Within DD-r2SCAN, Bi on Sn's site in rutile SnO2 (P42/mnm) (net spin 1 μB at charge 0 and 0 μB at charge -1) is found to have a trap level E<sub>t</sub> − E<sub>v</sub> (0/−1) of 3.06 eV and a trap depth E<sub>c</sub> − E<sub>t</sub> (0/−1) of 0.93 eV.
the Si–N bond-breaking reaction in the etching of SiCN by aqueous HF<sub>2</sub>⁻ with NH<sub>4</sub>⁺, modeled by the Si(CH<sub>3</sub>)<sub>2</sub>(NH<sub>2</sub>)-NHSiH<sub>3</sub> cluster (3 additional explicit water molecules, 1 M preassociated etchant, associative pathway) was studied in r2SCAN-D4/SMD//B3LYP-D4 (remark: this method missed its lab check; in ωB97M-V/SMD it lies below a neighboring minimum, so is no barrier from that side), where its ΔG‡(TS2, H transfer) measured from the separated reactants at 25 °C equals -2.1 kJ mol⁻¹.
Within HSE06 hybrid DFT, the point defect Mo<sub>Ti</sub> in tetragonal strontium titanate (I4/mcm, no. 140) (charge +1, spin 1/2, about C1 symmetry, nucleus: O with 1 Mo at 1.96 Å, 1 Ti at 1.99 Å and 2 Sr at 2.70 to 2.72 Å, 1.96 Å from the atom with the most spin) (remark: some of the distortion may be the host's own) is found to have a principal component of A(¹⁷O) with the smallest absolute value of 7.01 MHz, a ¹⁷O principal hyperfine coupling constant (middle by magnitude) of 8.79 MHz, a ¹⁷O principal hyperfine coupling constant (largest in magnitude) of -17.9 MHz and a core-polarization contribution to the ¹⁷O isotropic hyperfine coupling constant of 5.66 MHz.
Within RPBE on rescaled r2SCAN geometries, a freestanding 0.42 nm (110) film of purple plague (Fm-3m, no. 225) (conduction along [1-10] at 300 K, 2 atomic planes thick) (remark: not checked against measurements) is found to have a G<sub>ball</sub>/W of 3.32 G₀/nm, a ballistic conductance per unit cross-sectional area of 0.598 ×10¹⁵ S/m², a ballistic G/A as a fraction of the bulk value of 0.856 and a conductivity normalised by its bulk value at the same constant τ of 0.657.
Within HSE06 hybrid DFT, N on O's site in hexagonal La2O3 (P-3m1) (net spin 0 μB at charge +7 and 1 μB at charge +6, in a metastable form at charge +6) (remark: it has rearranged away from the named sites; one charge is never the lowest (negative U); an unsure charge correction; such energies were too low in their lab check) is found to have a vertical photoluminescence energy for electron capture at charge +7 of 0.38 eV and a vertical electron photoionization energy of the defect in charge state +6 of 2.70 eV.
Within B3LYP-D4/C-PCM, the aqueous oxidation of the Ge-Ge bond of GeH-Ge at a corner of a ten-atom cage cut from germanium and capped with H, as on a (111) face (a cluster model of germanium) by H2O2 (single-step oxidation in 1 M etchant, 3 extra water molecules treated explicitly) (remark: this method missed its lab check; B3LYP-D4 and ωB97M-V disagree, so the saddle may be misplaced; ωB97M-V's barriers for Ge and SiGe are far above those from measured etch rates) is found to have an increase in Gibbs energy at 25 °C across the pair of points setting the barrier in ωB97M-V of 139.5 kJ mol⁻¹.
the aqueous cleavage of the Si-H bond of SiH2(OH)-H by OH⁻ (3 further explicit waters, etchant at 1 mol/L, associative path) was studied in r2SCAN-D4/SMD//B3LYP-D4 (remark: this method missed its lab check), where its free energy of activation ΔG<sub>act</sub> (25 °C, max. rise from reactants or any prior minimum) equals 55.3 kJ mol⁻¹ and its log10 of the pseudo-first-order Eyring rate constant per bond in s⁻¹ at 25 °C and 1 mol/L etchant equals 3.1.
Within r2SCAN-D4/SMD//B3LYP-D4, aqueous-phase Hf–O bond breaking by HCl in the Hf(OH)<sub>3</sub>-OAl(OH)<sub>2</sub>(H<sub>2</sub>O) cluster modelling doped or mixed-composition HfO<sub>2</sub> (adduct-free direct pathway, 1 M etchant as a preformed complex, 3 added explicit waters) (remark: this method missed its lab check; the change with temperature is unreliable; the metal has fewer neighbors than in many solids, so may react far more easily than its film; the metal may hold too few waters; ωB97M-V's barriers on metals are below measured ones; forms with a further bridge, which can be much lower, were left out) is found to have a log10(k<sub>Eyring</sub>/s⁻¹) per bond at 80 °C with 1 mol/L pre-associated etchant of 4.7.
Within transition-state theory on r2SCAN+rVV10 with PBEsol's prefactor, one adsorbed aluminum atom at a step with a triangular microfacet (B type) on the (0001) surface of ruthenium (remark: this method missed its lab check on barriers; the program warned about an electronic state; the slab's magnetism may be an artefact) is found to have a hopping rate per path for step descent at 25 °C of 99 s⁻¹, a hopping rate per path for step descent at 100 °C of 13000 s⁻¹, a hopping rate per path for step descent at 250 °C of 3.6e+06 s⁻¹ and a hopping rate per path for step descent at 400 °C of 7.9e+07 s⁻¹.
Within PBE0-D3(BJ)//ωB97X-D3(BJ), dissociative electron attachment to gas-phase GaCl<sub>2</sub>(NiPr<sub>2</sub>) producing GaCl<sub>2</sub>⁻ and NiPr<sub>2</sub> (remark: not checked against measurements) is found to have a thermodynamic threshold energy at 0 K of 0.02 eV.
Within DD-PBE0, self-trapped holes (a peroxide at charge +2) in amorphous Ga-Zn oxide (Ga:Zn = 5:1) (Fermi level at the conduction band minimum, against the perfect film) (remark: a learned potential made the glass; not checked against measurements, and a related check on crystals missed) is found to have a standard deviation over sites of the formation energy at the VBM, charge +2 of 0.24 eV.
H-passivated 4H-SiC(0001), one H per surface Si, after H→I exchange of 12.2 atoms per nm² (0.98 nm² slab cell) was studied in HSE06//r2SCAN+rVV10 (remark: a rebuilt layer, which a real surface needn't reach; on the hexagonally stacked one of this polytype's two terraces; r2SCAN+rVV10 missed its lab check on level shifts), where its vacuum level offset between the modified and unmodified surfaces (modified minus unmodified), referenced to the bulk-like region of the slab equals 0.95 eV.
Within r2SCAN on HSE06 geometries, N<sub>O</sub>–Hf<sub>Y</sub> in C-type yttrium oxide (charge +1, spin 1/2, on the Y site with 6 O at a mean 2.28 Å, about C1 symmetry, nucleus: O with 4 Y at 2.21 to 2.34 Å, 4.66 Å from the atom with the most spin) (remark: in a test radical the isotropic part was over 25% off the all-electron value) is found to have a Fermi contact hyperfine coupling a<sub>iso</sub> of ¹⁷O of -5.80 MHz and a ¹⁷O anisotropic HFCC A<sub>aniso</sub> (A∥ = A<sub>iso</sub> + 2A_aniso) of -2.74 MHz.
Within PBE0-D3(BJ)//ωB97X-D3(BJ), the gas-phase dissociative ionization e⁻ + Fe(C2Me2)(CO)4 → Fe(CO)4 + MeC≡CMe⁺ + 2 e⁻ (C2Me2: 2-butyne) (remark: not checked against measurements; the double hybrid and the other functionals disagree; a ground state's spin is unsure) is found to have a thermodynamic threshold energy at 0 K of 10.16 eV.
Within HSE06 (partly with r2SCAN force constants) + T-matrix and Boltzmann transport, the point defect B<sub>In</sub> in bixbyite indium oxide (Ia-3, no. 206) (In site of C2 symmetry, charge state +3, 1 unpaired electrons, B displaced off the site, carrier scattering excluded, 1×10^20 cm^-3 defects) (remark: the same calculation in r2SCAN missed its lab check on dopants that give free carriers; leaves out scattering by the defect's spin or reorientation) is found to have a ⟨τ<sub>ph</sub>-def⁻¹⟩ at 0.5 THz (mass difference only) of 0.012 ns⁻¹, a ⟨τ<sub>ph</sub>-def⁻¹⟩ at 1 THz (mass difference only) of 0.17 ns⁻¹, a ⟨τ<sub>ph</sub>-def⁻¹⟩ at 1.5 THz (mass difference only) of 0.80 ns⁻¹, a ⟨τ<sub>ph</sub>-def⁻¹⟩ at 2 THz (mass difference only) of 2.3 ns⁻¹, a ⟨τ<sub>ph</sub>-def⁻¹⟩ at 3 THz (mass difference only) of 11 ns⁻¹ and a ⟨τ<sub>ph</sub>-def⁻¹⟩ at 4 THz (mass difference only) of 35 ns⁻¹.
Within HSE06 (partly with r2SCAN force constants) + T-matrix, O on P's site in zinc-blende GaP (F-43m) (charge -1) (remark: not checked against measurements; the defect's scattering is probably a little low; a charged defect's resonance can depend on the cell's size; from a small supercell, whose images affect the defect strongly) is found to have a lowest resonance frequency in phonon scattering from the phase shifts, including broad resonances of 2.3 THz.
The band of the O-H stretch of OH bonded to Si (one mode per cell) at the reacting site before the step O-SiMe3* + ZnEt2 → O-ZnEt* + SiMe3Et (earlier: SiMe3(NMe2) binds at O-H and loses NMe2 as HNMe2) on α-cristobalite SiO<sub>2</sub>(101) with a single-silanol density of 4.9 nm⁻² (1.6 nm² per periodic cell) was studied in r2SCAN+rVV10, where its bond length averaged over the stretching bonds equals 0.963 Å and its interatomic force constant along the bond axis, from the Cartesian Hessian equals 48.9 eV/Å².
Within r2SCAN meta-GGA, H<sub>i</sub>–Ta<sub>Hf</sub> in monoclinic hafnium oxide (N↑ − N↓ equivalent to 1 μB at q = +1 and 0 μB at q = 0, higher-lying local minimum at q = +1) (remark: one charge is never the lowest (negative U); such energies were too low in their lab check) is found to have a vertical electron photoionization energy of the defect in charge state 0 of 4.37 eV.
Within r2SCAN+rVV10, centrosymmetric tetragonal P42/nmc Hf<sub>0.5</sub>Zr<sub>0.5</sub>O<sub>2</sub> with Se on 6.25% of the anion positions (stress-free, Hf<sub>16</sub>Zr<sub>16</sub>O<sub>60</sub>Se<sub>4</sub> SQS supercell, one configuration) (remark: the tetragonal cell is distorted, and is tetragonal only on average) is found to have a Born effective charge Z* of Hf (average) of 5.27 e, a Born effective charge Z* of Zr (average) of 5.36 e, a Born effective charge Z* of O (average) of -2.72 e and a Born effective charge Z* of Se (average) of -1.74 e.
N migration by the interstitial mechanism in W2C (P-31m) (at rest N takes a site of C and pushes that atom out, at the highest saddle for diffusion within the (001) plane, N next to 4 W) was studied in r2SCAN meta-GGA (remark: rough, from a coarse k-mesh), where its trace of the relaxation volume tensor equals 7.2 Å^3.
Within RPBE, boron diffusion along the (001) Σ5 twist boundary in fcc Rh (remark: the same calculation in r2SCAN missed its lab check; may depend on the cell's width) is found to have a diffusion barrier of interstitial B along [-130] of 1.26 eV.
single-layer Ga<sub>2</sub>Se<sub>3</sub> with an α-In<sub>2</sub>Se<sub>3</sub>-type structure (-4% in-plane biaxial strain, coherent polarization reversal, lattice parameters held fixed) was studied in HSE06 on r2SCAN+rVV10 geometries (remark: not checked against measurements; not at this method's own saddle), where its polarisation reversal barrier equals 85.39 meV per 5-atom cell.
The point defect Hf<sub>Al</sub> in rhombohedral lanthanum aluminate (R-3c, no. 167) was studied in r2SCAN with HSE06 band edges (remark: a further charge may be stable; this method missed its lab check), where its q<sub>max</sub> (stable charge states) equals 1 e and its lowest stable defect charge state equals 0.00 e.
A surface As atom (bonded to 2 Ga and In, and to O of the adsorbate; 0.5 Å below the adsorbate-free surface's top heavy atom) beside reacted H2O2 (split into OH (on As) and OH (on Ga)) on bare In0.5Ga0.5As(110) (coverage 0.69 per nm²) was studied in r2SCAN ΔSCF on r2SCAN+rVV10 geometries (remark: its lab check passed, but had no case like this; the alloy is an ordered stand-in; other products may be lower), where its As 3d5/2 CLS relative to the substrate component equals 1.23 eV, its As 3d5/2 core-level shift excluding final-state screening, relative to the same line of the substrate equals 0.97 eV and its screening component of the substrate-referenced arsenic 3d5/2 binding-energy shift equals 0.26 eV.